Q: What does rVV10 give for C₂₈H₁₂F₄N₄O₂S₂ [P1̄] (at 1 gigapascals) (remark: doubtful: the gap is so narrow that the bands may be inverted)?
A: The directionally averaged hole effective mass (harmonic mean) is 1.121 mₑ.

Task: estimate the r2SCAN meta-GGA result for Ni₃C [P6₃22].
Answer: E_f 0.04 eV atom⁻¹
As measured, Ni3C (R-3c) has a formation enthalpy of 9.2 kcal/mol (298 K).

Q: What does mBEEF give for ScInSeTe₂ [R3̄m] (remark: doubtful: it includes the strain energy of another functional's geometry)?
A: The E_f is -0.87 eV atom⁻¹.

Q: What does DFT (PBEsol) give for Pb₃Ni₂O₅ [Cmmm]?
A: The net magnetization is 0.06 μB per atom.

Q: What does rev-vdW-DF2 give for HfCl₄ [P2/c] (biaxial ε∥ = +1%, (001) plane)?
A: The longest Cl bond length in the first coordination shell is 2.657 Å and the strain perpendicular to the (001) plane is -0.487 %.

Q: What does HSE06 hybrid DFT give for TiAg₂Al [Fm3̄m]?
A: The electronic density of states near the Fermi level (within about 0.2 eV) is 0.410 states/eV per atom, the mean Fermi speed is 5.385 10⁵ m/s, the polycrystalline shear modulus in the Voigt-Reuss-Hill approximation is 32.26 GPa, the polycrystalline Young's modulus (Hill) is 89.00 GPa, the elastic constant C11 is 132.2 GPa and the elastic constant C12 is 118.5 GPa.

Task: estimate the DFT-LDA result for In₄NAs₂Sb [R3m] (remark: doubtful: it includes the strain energy of another functional's geometry).
Answer: E_f -0.01 eV atom⁻¹

Q: What does N12 give for Pd₄InSn₂Sb [Pmm2] (using the Ni₄InSn₂Sb cell parameters)?
A: The calculated Eg is 0.00 eV.